First-principles data

crystal & symmetry & functional & result \\
\hline
Au$_{9}$Ca$_{3}$Si$_{2}$ & Pnnm & DFT (r2SCAN) & resistivity–mean free path product along the worst axis 28.2 ×10⁻¹⁶ Ω m² \\
Pd$_{5}$BaAs$_{3}$ & Cmcm & DFT (r2SCAN) & unscreened plasma energy of the conduction electrons 2.47 eV; minimum principal-axis bare plasma energy ħω_p,min 2.05 eV; lowest volume plasmon energy E$_{p}$ 12.41 eV; −ε$_{1}$/ε$_{2}$ at 633 nm 0.18; solar energy absorption of an opaque layer 44 %; visible light transmittance of a 10 nm film 31 % \\
NH4CdCl3-type HfSrSe$_{3}$ & - & r2SCAN+rVV10 shifted to the HSE06 gap & n(0) 2.79; clamped-ion dielectric permittivity ε(∞) 7.81; n(589 nm) 3.21; birefringence Δn at long wavelengths 0.184; Δn at 589 nm 0.433; photon energy at which the direct absorption coefficient reaches 1 μm⁻¹ 1.82 eV \\
Ga$_{2}$InCoO$_{6}$ & C2/c & hybrid DFT (HSE06) & largest absolute integrated magnetization in any Co atomic sphere 3.08 μ_B; largest absolute integrated magnetization in any O atomic sphere 0.16 μ_B \\